Computed values

According to GGA-PBEsol, PtAg3Sr12 (R-3) has a density of states within about 0.4 eV of the Fermi level of 0.816 states/eV per atom and an energy of mixing from Sr3Pt and Sr3Ag in the R-3c structure of -5.334 meV/atom.